Calculated properties

crystal, space group, method, density of states within about 0.4 eV of the Fermi level [states/eV per atom]
Ti4MoGa, "P4/mcc, No. 124", OFR2, 1.224